GaBP2 (R3m) (+1.5% uniaxial strain along [1-100]) was studied in r²SCAN+D3(BJ), where its energy relative to the unstrained cell equals 2.157 meV/atom and its uniaxial stress, positive in tension equals 2.959 GPa.
Within DFT (PBEsol), tetragonal zircon bismuth vanadate (I41/amd, No. 141) (under biaxial strain of +2.25% in the (001) plane, other dimensions fixed) is found to have an energy relative to the unstrained cell of 9.820 meV/atom and a mean in-plane stress, positive in tension of 4.533 GPa.